Calculated properties

tetragonal TlAgI2 [I4/mcm], (1 0 0) surface, 12.3 Å thick film | DFT (r2SCAN) | surface energy: 0.15 J/m2
rhombohedral VNb2Ta4C7 [R3m] | PET-MAD-S 1.6 (machine-learned potential) | bulk modulus: 245 GPa
trigonal Zn2MgSeTe2 [P3m1], arsenic substitutional on tellurium (next to 3 Mg and 1 Zn), 1 of 18 replaced | DFT-PBEsol | substitution energy: 1.41 eV
Cs3RbSe12 [P1] | hybrid DFT (HSE06) | energy of mixing from CsSe3 and RbSe3 in the P-1 structure: 0.872 meV/atom
rhombohedral Ga4Co2RuY [R-3m], zinc substitutional on gallium (13-fold site), 1 of 16 replaced | DFT-PBEsol | density of states within about 0.4 eV of the Fermi level: 0.640 states/eV per atom
monoclinic CuNi3 [C2/m] | HISS | magnetic moment: 0.65 μB/atom
monoclinic Sn6Se5 [C2/m] | DFT (r2SCAN) | volume: 27.5 Å³/atom
orthorhombic CoAsO4 [Imma], tin substitutional on arsenic, 1 of 4 replaced | hybrid DFT (HSE06) | computed widest gap near the Fermi level: 2.908 eV | computed gap between filled and empty levels: 0.000 eV | net spin moment of the cell: 1 μB | largest spin moment on one atom: 0.132 μB
coesite (SiO2) | WC (remark: doubtful: it includes the strain energy of another functional's geometry) | formation energy: -2.72 eV/atom [measured: formation enthalpy = -907.6 kJ/mol (coesite, 298 K, assessed for consistency with phase equilibria)]
monoclinic PtSn4S9Se [Cm], two-dimensional (2D) nanosheet, 1L nanosheet | r2SCAN+D3(BJ) | mean distance to the nearest neighbour: 2.511 Å | height between the outermost atoms: 3.063 Å | lattice constant a: 3.652 Å | lattice constant b: 31.50 Å
orthorhombic Pt2MoGe3 [Pmc21] | PET-MAD-S 1.6 (machine-learned potential) | volume: 16.0 Å³/atom
monoclinic HgMg3SSe3 [Pm] | DFT-PBEsol | shear modulus (Hill average): 14.71 GPa | Young's modulus (Hill average): 40.23 GPa | Poisson's ratio (Hill average): 0.367 | longitudinal speed of sound in a polycrystal: 4.012 km/s | transverse speed of sound in a polycrystal: 1.839 km/s | elastic Debye temperature: 208.6 K